DFT results

Calculations on tetragonal Ag1 F7 Rb3 in P4/mbm, #127 with r²SCAN yield an antiferromagnetic ordering temperature of 3.9 K, a T_MF of 5.2 K, a Curie–Weiss temperature of -3.5 K, a width of the magnon spectrum of 2.9 meV, a fastest spin-wave speed of 1.7 km s⁻¹ and a slowest magnon speed of 1.2 km s⁻¹.